Computed values

| Crystal | Case | Theory | Remark | Dopant scattering strength for holes 0.82 eV from the band edge at scattering vector 1.25 Å⁻¹, as rms matrix element times cell volume [eV Å³] |
|---|---|---|---|---|
| diamond (Fd-3m) with 3.12% of the C atoms replaced by Al (5.5×10²¹ cm⁻³) | periodically doped with neutral impurities, r2SCAN cell parameters from before doping, excluding SOC | TASK on r²SCAN geometries | not checked against measurements | 120 |